{"formula": "fluorinated m-HfO2(-111) with 18.3 F/nm²", "case": "etch step *HfF5 + *O + HF(g) + H2O(g) → *HfF5-F + *O-H + H2O(g) (HF splitting its H-F bond over HfF5 and O, with H2O as the proton's relay), 1.31 nm² cell", "xc": "rev-vdW-DF2//r²SCAN+rVV10", "remark": "not checked against measurements; a barrierless path may exist; a higher saddle may lie on the way; other bonds change too; the product isn't quite the equation's; the saddle covers only a later part of the step; the saddle covers only part of the step; the saddle may be that of another motion; the surface is metastable, as it has a lower form", "reverse activation energy from the adsorbed products [eV]": -0.04}
{"formula": "HfZrO4", "sg": "Pc, no. 7", "case": "interstitial chromium (Cr_i), an ordered alloy, in the lowest form on its migration path", "xc": "r²SCAN", "remark": "a rival form or path lies close; not checked against measurements", "relaxation volume of the defect with charge +3, electron chemical potential at the VBM [Å^3]": 19.3, "Ω_rel for q = +3 with EF at the conduction-band minimum [Å^3]": 25.5}
{"formula": "the aqueous cleavage of the Si-N bond of SiH(NH2)2-NHSiH3 (a cluster model of hydrogen-rich nitride or polysilazane) by water (helped by H3PO4)", "case": "3 further explicit waters, etchant at 1 mol/L, associative path", "xc": "PBE0-D3(BJ)/SMD//B3LYP-D4", "remark": "this method missed its lab check; the change with temperature is unreliable; probably overstates the barrier, as another protonated group would leave first; ωB97M-V's Si-N barriers are far below those from measured etch rates", "log10 of the Eyring rate constant per bond (s⁻¹) at 80 °C and 1 M etchant": 3.6, "log10 of the Eyring rate constant per bond (s⁻¹) at 160 °C and 1 M etchant": 5.2}
{"formula": "CH3NH2 adsorbed on Hf/N-terminated HfN(100)", "xc": "optB88-vdW//rev-vdW-DF2", "remark": "the same calculation in rev-vdW-DF2 missed its lab check on binding energies; the program warned about an electronic state", "harmonic free energy of adsorption at 10 Pa and 200 °C [eV]": -0.04, "harmonic free energy of adsorption at 10 Pa and 300 °C [eV]": 0.20, "harmonic free energy of adsorption at 10 Pa and 400 °C [eV]": 0.43}
{"formula": "V_O defect in amorphous In-Ga-Zn oxide, In/Ga/Zn = 1/4/1", "case": "174-atom sample no. 7", "xc": "r²SCAN + transition-state theory", "remark": "a learned potential made the glass; not checked against measurements", "log₁₀ D_eff (cm² s⁻¹) at 100 °C, accounting for trapping in charge state 0, with the Fermi level at the conduction-band minimum": -23.5, "log₁₀ D_eff (cm² s⁻¹) at 200 °C, accounting for trapping in charge state 0, with the Fermi level at the conduction-band minimum": -19.1, "log₁₀ D_eff (cm² s⁻¹) at 300 °C, accounting for trapping in charge state 0, with the Fermi level at the conduction-band minimum": -16.2, "log₁₀ D_eff (cm² s⁻¹) at 400 °C, accounting for trapping in charge state 0, with the Fermi level at the conduction-band minimum": -14.2}
{"formula": "α-cristobalite SiO2(101) surface with 4.9 single silanol groups per nm²", "case": "N atom (in C10H26HfN3; bonded to H, C and Hf; accepting an H bond from O) of the adsorbed product of the step O-Hf(NEt2)3* → O-Hf(NHEt)(NEt2)2* + CH2=CH2 (earlier: Hf(NEt2)4 binds at O-H and loses NEt2 as HNEt2), coverage 0.61 per nm²", "xc": "r²SCAN+rVV10", "remark": "the product may have lower forms", "d_N-H [Å]": 1.02, "d_N-C [Å]": 1.47, "d_N-Hf [Å]": 2.11, "H-bond distance as acceptor, measured to the H on the donor O [Å]": 1.65, "height above the topmost non-hydrogen atom of the adsorbate-free surface [Å]": 1.6}
{"formula": "ZnMe2 adsorbed on bare CoSi2(111), ending in a Si-Co-Si trilayer", "case": "coverage 0.91 per nm², intact", "xc": "r²SCAN+rVV10", "remark": "at best metastable, as a reacted form is lower in r2SCAN+rVV10", "adsorbate charge state from Bader charge analysis (net charge, electron gain negative) [e]": -0.03, "ΔWF on adsorption [eV]": -0.08}
{"formula": "β-Ga2O3", "sg": "C2/m", "case": "C on O's site, on the O site with 3 Ga neighbours at a mean 1.91 Å, net spin 0 μB at charge +2 and 1 μB at charge +1, in a metastable form at charge +1", "xc": "HISS", "remark": "one charge is never the lowest (negative U); the host also self-traps holes; such barriers missed their lab check, and real ones can be far lower", "hole capture barrier Eb (classical, CCD, initial charge state q = +1) [eV]": 0.68, "ΔEb for h⁺ capture (Marcus), initial charge state +1 [eV]": 0.70}
{"formula": "3C-SiC (space group F-43m) doped with 1.5×10²¹ cm⁻³ P occupying 3.12% of the Si sites", "case": "periodic array of neutral dopants, at the undoped r2SCAN lattice, no spin-orbit coupling", "xc": "TASK on r²SCAN geometries", "remark": "not checked against measurements", "zone-folding-corrected Fermi velocity ratio vF(doped)/vF(undoped band)": 0.99, "unfolded spectral weight at the Fermi level [%]": 97, "relative P weight in the band's Fermi-surface states [%]": 5.7, "projection of the pristine host band onto the atom the dopant replaces, at the Fermi surface [%]": 2.3}
{"formula": "O vacancy in a stack of orthorhombic Hf0.5Zr0.5O2 between TiN(111) electrodes", "case": "8.6 Å from the electrode's outer plane at interface 2, in the orthorhombic Hf0.5Zr0.5O2, at a site bonded to 2 Hf + 1 Zr, 6.3×10¹³ per cm²", "xc": "r²SCAN", "remark": "one site in one model", "number of electrons transferred from the defect to the electrode (Bader)": 0.02, "shortest interatomic distance across the vacancy (Zr–Hf) [Å]": 3.48}
{"formula": "adsorbate-free Ru(0001)", "case": "Cl atom (in Cl3Ti; bonded to Ti, and to 2 Ru of the surface) of the adsorbed product of the step TiCl4 → TiCl3* + Cl*, coverage 0.99 per nm²", "xc": "RPBE ΔSCF on r²SCAN+rVV10 geometries", "remark": "its lab check passed, but had no case like this; the product may have lower forms", "Cl 2p3/2 binding energy (referenced to the Fermi level, calibrated to one measured line) [eV]": 199.15}
{"formula": "pseudomorphic V/fcc-Co(100)", "case": "1 monolayer", "xc": "r²SCAN+rVV10", "remark": "the program warned about an electronic state", "work function [eV]": 5.27, "shortest distance between the first layer and substrate Co atoms [Å]": 2.58, "Bader partial charge per atom in the first layer [e]": 0.33, "top-layer spin magnetic moment per atom (Hirshfeld, absolute value) [μ_B]": 0.10, "top-layer εd relative to EF [eV]": 0.54}